[rev-vdW-DF2] ordered Sc0.5In0.5N (Pmmn, No. 59): hole eff. mass (directional harmonic avg.) = 0.579 m₀